Simulation summary

- radium hafnium selenide Ra3Hf2Se7 [I4/mmm]: r²SCAN+rVV10 mean Bader basin volume (Ra) 32.3 Å³, mean Bader basin volume (Hf) 12.8 Å³, mean Bader basin volume (Se) 34.8 Å³